1. C-decorated Σ17(410) boundary in W (interstitial position 1): PET-MAD (a learned potential) segregation energy per defect -2.58 eV, excess volume 0.333 Å
2. oxygen on Rh(111): HSE06 (our DFT code) O adsorption energy at 1/4 ML -1.65 eV, O adsorption energy from 1/4 to 1/2 ML -1.46 eV, O adsorption energy from 1/2 to 1 ML -0.815 eV, change in work function at 1/4 ML 1.1 eV
3. chemisorbed O on 1 ML Pt/Ru(0001) after dosing 1 L of O₂ at 450 K: PET-MAD (a learned potential) adsorption energy of the last O atoms -1.47 eV, mean O adsorption energy -1.47 eV
4. Sb for Si in the film (site 13, with 6 Ti and 1 Si as neighbours) at a contact of amorphous Ti0.50Si0.50 on Si, sample 8: r2SCAN (VASP, relaxed) segregation energy from the bulk -1.14 eV, shift of the electron barrier -0.0189 eV, volume added by the dopant 3.62 Å³
5. InCl + H₃C–SiH₃ insertion reaction: OrbMol (a learned potential, on PBE0 structures) insertion barrier 253.64 kJ/mol, reaction energy 55.22 kJ/mol, singlet-triplet gap of the attacker 149.00 kJ/mol
6. O on Pt(111) under +1.5% strain: PET-MAD (a learned potential) O adsorption energy at 1/4 ML -2.22 eV, O adsorption energy from 1/4 to 1/2 ML -1.60 eV, O adsorption energy from 1/2 to 1 ML -0.549 eV, upright O vibration at 1/4 ML 439 cm⁻¹
7. Si hopping along O-Si⁴⁺-S(for O) at a Si(001)/SiO2 interface, model A (around 32: Si-O-Si 167° and 165°) at +0.7% strain: PET-MAD (a learned potential) formation energy relative to the atom in crystalline Si 3.96 eV, migration barrier 0.456 eV
8. Ga substituting for Si in plane 3 (site 3, 4 Si neighbors) at the a-Co₀.₅₀Si₀.₅₀/Si interface, sample 2: r2SCAN (VASP, relaxed) segregation energy from the bulk -0.212 eV, shift of the electron barrier 0.336 eV, volume added by the dopant 0.159 Å³